DFT results

According to rev-vdW-DF2//r²SCAN+rVV10, the reaction MoCl5 → MoCl4* + Cl* at a full inhibitor layer of phenol (bound by phenol → C6H5O* + ½ H2; 2.7 per nm²) on clean (110) facet of W (1.48 nm² surface unit cell) (remark: not checked against measurements; a higher saddle may lie on the way; the inhibitors move aside, over an unknown barrier) has a transition-state energy referenced to the reactants at infinite separation of -0.41 eV, an activation energy E$_{a}$ referenced to the adsorbed state of 1.25 eV and a ΔE‡ shift of the TS level by the inhibitor (inhibited − uninhibited, best site on each) of 5.73 eV.
According to r²SCAN+rVV10, the reaction C4H11OSi* + H2 → SiMe3(OMe) + H* at a full inhibitor layer of methoxytrimethylsilane (bound by SiMe3(OMe) → SiC4H11O* + ½ H2; 2.5 per nm²) on clean (0001) facet of Ru (1.57 nm² surface unit cell) (remark: this method missed its lab check on layers' densities and losses; a barrierless path may exist; a higher saddle may lie on the way; some of the layer's molecules broke further as it was packed) has a transition-state energy referenced to the reactants at infinite separation of 0.15 eV and a maximum activation energy from any minimum along the reaction path of 1.19 eV.
At the optB88-vdW//r²SCAN+rVV10 level, the reaction Ru(EtCp)(dmpd) → C14H19Ru* + H* (by C-H scission; Ru(EtCp)(dmpd) = (2,4-dimethylpentadienyl)(ethylcyclopentadienyl)ruthenium) at a full inhibitor layer of butanethiol (bound by BuSH → C4H9S* + ½ H2; 6.1 per nm²) on clean (111) facet of Cu (1.48 nm² surface unit cell) (remark: not checked against measurements; a surface atom is drawn up, over an unknown barrier; from a constrained structure, not a true saddle; includes a rearrangement of the surface; the inhibitors move aside, over an unknown barrier) shows a transition-state energy referenced to the reactants at infinite separation of 3.27 eV, an activation energy E$_{a}$ referenced to the adsorbed state of 3.87 eV and a ΔE‡ shift of the TS level by the inhibitor (inhibited − uninhibited, best site on each) of 3.09 eV.
At the rev-vdW-DF2//r²SCAN+rVV10 level, the reaction O-[C6H11]* + Ru(EtCp)2 → O-Ru(EtCp)* + [C6H11]EtCp (Ru(EtCp)2 = bis(ethylcyclopentadienyl)ruthenium) at a full inhibitor layer of 3-hexyne (bound by hexyne + H* → C6H11*; 3.1 per nm²), less one molecule per cell, on TiN(111) with θ(O) = 1 at the next N sites and θ(H) = 1/3 on top of the O (1.62 nm² surface unit cell) (remark: not checked against measurements; a surface atom is drawn up, over an unknown barrier; from a constrained structure, not a true saddle; other bonds change too) shows a transition-state energy referenced to the reactants at infinite separation of 5.00 eV and an activation energy E$_{a}$ referenced to the adsorbed state of 5.50 eV.
According to r²SCAN+rVV10, the reaction [C5HF6O2]* + HfCl4 → Cl* + [C5HF6O2]HfCl3* at a full inhibitor layer of hexafluoroacetylacetone (enol) (bound by Hhfac + OH* → C5HO2F6* + H2O; 2.5 per nm²), less one molecule per cell, on amorphous HfO2 with 6.7 OH per nm² (1.19 nm² cell) (remark: not checked against measurements; a lower path may exist; one patch of a glass that a learned potential made; the reference layer relaxed to a lower form; the top may be a constrained point on the way into the layer; the top of the way in, as none of the reaction's own was located) has a transition-state energy referenced to the reactants at infinite separation of -0.62 eV.
According to optB88-vdW//r²SCAN+rVV10, the reaction O-H* + HfCl4 → O-HfCl3* + HCl at a full inhibitor layer of benzoic acid (bound by PhCOOH + OH* → C7H5O2* + H2O; 3.4 per nm²), less one molecule per cell, on OH-terminated amorphous SiO$_{2}$ (4.1 OH nm⁻²) (1.45 nm² surface unit cell) (remark: not checked against measurements; one patch of a glass that a learned potential made; the slab has a lower form) has a transition-state energy referenced to the reactants at infinite separation of -0.51 eV, an activation energy E$_{a}$ referenced to the adsorbed state of 1.09 eV, a ΔE‡ shift of the TS level by the inhibitor (inhibited − uninhibited, best site on each) of 0.18 eV, an energy change of reaction from isolated reactants to adsorbed products of -0.53 eV and an E(separated products) − E(separated reactants) of -0.71 eV.